Q: What does r²SCAN give for Ga2BeSiN4 in I-42m?
A: The bulk modulus is 213 GPa.

Task: estimate the r²SCAN+rVV10 result for InBiBa2Se5 in Cmc2_1.
Answer: bulk modulus 41 GPa